1. Cd<sub>3</sub>Hg<sub>3</sub>S<sub>3</sub>TeSe<sub>2</sub> in P31m, #157: PBE formation energy from the elements -0.38 eV atom⁻¹
2. TaWMo in I4mm, #107: PBE electronic DOS in a window of about ±0.2 eV centered on the Fermi energy 0.377 states/eV per atom, mean Fermi speed 8.226 10⁵ m/s
3. C54 TiGe<sub>2</sub>(0 0 1) slab in Fddd, #70, 6.5 Å thin film: PBEsol surface formation energy 1.78 J/m²
4. PbHCl(11-20) slab in P6<sub>3</sub>/mmc, #194, 3.9 Å thin film: PBE VBM depth below vacuum 4.91 eV
5. Ba<sub>3</sub>Zn<sub>3</sub>AsPTeO<sub>14</sub> in P3, #143: MACE-MPA-0 (machine-learned potential) K<sub>0</sub> 75 GPa
6. B2 AlPd in Pm-3m, (110) surface, 8.6 Å film: PW91 (remark: doubtful: it includes the strain energy of another functional's geometry) surface formation energy 1.07 J/m²
7. ordered TiSi<sub>0.5</sub>Ge<sub>0.5</sub> in Pmmm, #47, substitutional Al on the Ge site, ε<sub>biaxial</sub> = -1.2%, strain plane (100) in the ordered-cell basis, doping level 1/8: PBE electronic DOS in a window of about ±0.4 eV centered on the Fermi energy 0.669 states/eV per atom
8. YAl<sub>3</sub>N<sub>4</sub> in P3m1, #156: HSE06 calculated direct band gap 3.796 eV
9. ordered Hf<sub>0.5</sub>Zr<sub>0.5</sub>O<sub>2</sub> in P-42<sub>1</sub>m, #113, neutral vacancy on the Zr sublattice, 24-atom supercell: PBEsol highest spin moment of any atom 0.579 μB
10. BaPbSr<sub>2</sub>Hf<sub>4</sub>O<sub>12</sub> in I4/mmm, #139: PBEsol conduction-band effective mass 0.79 mₑ
11. CoAl, (110) thin film, ~8 Å thick, outermost Al replaced by Ru: LDA net magnetization 0.49 μB per atom
12. AlVC<sub>2</sub>(11-20) slab in R3m, #160, 9.8 Å thin film: PBE VBM depth below vacuum 4.61 eV
13. Al<sub>2</sub>Ni in P-3m1, #164: MEAM (force field) atomic volume 14.1 Å^3/atom
14. cinnabar-type CdTe in P3121, Br substituting for Te, 1 in 12: PBE (remark: doubtful) substitution energy -0.03 eV
15. SbI<sub>3</sub>F<sub>8</sub> in P-1, #2: LDA conduction-band effective mass 1.93 mₑ
16. HfSiO<sub>4</sub>(1 1 0) slab in I4<sub>1</sub>/amd, #141, 6.9 Å thin film: LDA average nearest-neighbour interatomic distance 1.709 angstrom, film thickness t from the outermost nuclear positions 6.475 angstrom, shortest interatomic distance 1.618 angstrom
17. MoSe2, sheet: LDA conduction band minimum below the vacuum level 4.01 eV
18. rock-salt CsF in Fm-3m, (110) surface, 12.8 Å film: PBE (remark: doubtful: it includes the strain energy of another functional's geometry) surface formation energy 0.22 J/m²
19. CaF2-type CoSi<sub>2</sub>, substitutional Ni on the Co site, 1 in every 8 substituted: PW91 electronic DOS in a window of about ±0.4 eV centered on the Fermi energy 0.321 states/eV per atom
20. fcc Al(1 1 0) slab, 7.1 Å thin film: r2SCAN workfunction 4.02 eV [measured: work function = 4.28 eV (fcc, (110) face)]
21. YSe in I4/mmm, #139, neutral native Y interstitial, 32-atom simulation cell, -2% equibiaxial strain parallel to (001): PBEsol electronic DOS in a window of about ±0.4 eV centered on the Fermi energy 0.494 states/eV per atom
22. L12 MgAg<sub>3</sub>(1 1 1) slab in Pm-3m, #221, 4.7 Å thin film: revPBE (remark: doubtful) electronic DOS in a window of about ±0.2 eV centered on the Fermi energy 0.338 states/eV per atom
23. TiTaRu<sub>2</sub>(1 1 0) slab in P4/mmm, #123, 6.6 Å thin film: LDA (VWN) electronic DOS in a window of about ±0.2 eV centered on the Fermi energy 0.781 states/eV per atom
24. In<sub>2</sub>Al<sub>5</sub>As<sub>7</sub> in I-4m2, #119, neutral vacancy on the As sublattice (site 2 of 4), 28-atom host supercell, chemical potentials taken from the elemental phases: LDA (remark: doubtful: it includes the strain energy of another functional's geometry) ΔE<sub>f</sub> 3.08 eV
25. Hf<sub>2</sub>TiS<sub>6</sub> in C2/m, #12, 2D sheet, 2 monolayers: MACE-MPA-0+D3(BJ) (machine-learned potential) energy of cleavage 0.40 J/m²
26. HfTi<sub>2</sub>N<sub>3</sub> in Immm, #71: PBEsol atomic volume 10.1 Å^3/atom
27. VTaC<sub>2</sub>(1 1 0) slab in P4/mmm, #123, 10.9 Å thin film: PBE workfunction 3.88 eV
28. Hf<sub>2</sub>ZrSnSi<sub>4</sub>O<sub>16</sub> in P-4m2, #115: r2SCAN calculated bandgap 4.05 eV
29. Ge<sub>4</sub>O<sub>2</sub>SeTe in Pm, #6: rVV10 average nearest-neighbor distance around O (CN = 3) 2.081 angstrom
30. PtPdGe<sub>2</sub>(0 1 0) slab in Pmn2<sub>1</sub>, #31, 17.4 Å thin film: PBE electronic DOS in a window of about ±0.2 eV centered on the Fermi energy 0.384 states/eV per atom
31. Sr<sub>3</sub>CrN<sub>3</sub>(0001) slab in P6<sub>3</sub>/m, #176, 13.1 Å thin film: r2SCAN (remark: doubtful) electronic DOS in a window of about ±0.2 eV centered on the Fermi energy 0.197 states/eV per atom
32. cubic Cs<sub>3</sub>AlF<sub>6</sub>(1 1 0) slab, 13.0 Å thin film: LDA calculated direct band gap 4.990 eV